Cl adatom on the Se side of free-standing monolayer Janus 2H-MoSSe by rev-vdW-DF2 → q at EF = E_VBM + Eg/2 -1 e
free-standing ML h-BN containing the Ga_B–H adatom complex by HSE06 → q at EF = E_VBM + Eg/2 -1 e, highest thermodynamically stable charge state 1 e, lower end of the range of stable charges -1 e